α-SrSiO3 (C2/c), face: (0 0 1) by r²SCAN, with faces that a learned potential relaxed and DFT didn't → formation energy of a 5 nm particle, from slabs that a learned potential relaxed and DFT didn't -3.154 eV per atom
FeB-type ZrGe by r²SCAN+rVV10, with faces that a learned potential relaxed and DFT didn't → formation energy of a 5 nm particle, from slabs that a learned potential relaxed and DFT didn't -0.655 eV per atom
Pd1 Rh2 Te6 (C2/m, No. 12) by r²SCAN+rVV10, with faces that a learned potential relaxed and DFT didn't → formation energy of a 5 nm particle, from slabs that a learned potential relaxed and DFT didn't -0.271 eV per atom
fluorite-type AuGa2, face: (1 0 0) by r²SCAN, with faces that a learned potential relaxed and DFT didn't → formation energy of a 5 nm particle, from slabs that a learned potential relaxed and DFT didn't -0.063 eV per atom